Computed values

* gaseous [InCl2I]2: PBE0-D3(BJ) shortest center-to-ligand In-Cl distance 2.304 Å, upper end of the range of central In to ligand Cl distances 2.513 Å, In-I bond distance, center to ligand 2.620 Å, partial charge on the central In from IAO population analysis 0.78 e, net Bader charge on the In center 1.49 e, distance between the two central atoms 3.621 Å
* gaseous InCl3(py)⁺, doublet, cation of: trichloro(pyridine)indium: ωB97X-D3(BJ) length of the shortest bond between central In and ligand Cl 2.256 Å, maximum centre-to-ligand In–Cl distance 2.411 Å, internuclear separation R(In–N) 2.147 Å, smallest angle subtended at indium by two bonded chlorine atoms 67 degrees, widest angle at indium between two In–Cl bonds 130 degrees, smallest ∠(Cl–In–N) 105 degrees
* gaseous InCl3(NCMe)⁺, doublet, cation of: (acetonitrile)trichloroindium: ωB97X-D3(BJ) length of the shortest bond between central In and ligand Cl 2.245 Å, maximum centre-to-ligand In–Cl distance 2.395 Å, internuclear separation R(In–N) 2.168 Å, smallest angle subtended at indium by two bonded chlorine atoms 68 degrees, widest angle at indium between two In–Cl bonds 132 degrees, smallest ∠(Cl–In–N) 104 degrees
* gaseous InCl3(NHMe2)⁻, doublet, anion of: trichloro(dimethylamine)indium: ωB97X-D3(BJ) length of the shortest bond between central In and ligand Cl 2.498 Å, maximum centre-to-ligand In–Cl distance 2.551 Å, internuclear separation R(In–N) 2.389 Å, smallest angle subtended at indium by two bonded chlorine atoms 108 degrees, widest angle at indium between two In–Cl bonds 131 degrees, smallest ∠(Cl–In–N) 80 degrees
* gaseous InCl2(OMe)⁺, doublet, cation of: dichloro(methoxo)indium: ωB97X-D3(BJ) length of the shortest bond between central In and ligand Cl 2.221 Å, maximum centre-to-ligand In–Cl distance 2.232 Å, internuclear separation R(In–O) 2.230 Å, ∠Cl–In–Cl 155 degrees, smallest ∠(Cl–In–O) 101 degrees, maximum bond angle θ(Cl-In-O) 104 degrees
* gaseous InCl2(NEt2): PBE0-D3(BJ) shortest center-to-ligand In-Cl distance 2.310 Å, upper end of the range of central In to ligand Cl distances 2.324 Å, In-N bond distance, center to ligand 1.996 Å, partial charge on the central In from IAO population analysis 0.99 e, net Bader charge on the In center 1.60 e
* gaseous InCl3(PH3)⁺, doublet, in loosely held pieces, cation of: trichloro(phosphine)indium: ωB97X-D3(BJ) (remark: DFT may falsely share the charge between the ion's pieces) minimum In-Cl distance 2.236 Å, internuclear separation R(In–P) 3.765 Å
* gaseous InCl2(OCH2CF3)⁻, doublet, anion of: dichloro(2,2,2-trifluoroethoxo)indium: ωB97X-D3(BJ) length of the shortest bond between central In and ligand Cl 2.428 Å, maximum centre-to-ligand In–Cl distance 2.444 Å, internuclear separation R(In–O) 2.071 Å, ∠Cl–In–Cl 109 degrees, smallest ∠(Cl–In–O) 102 degrees, maximum bond angle θ(Cl-In-O) 105 degrees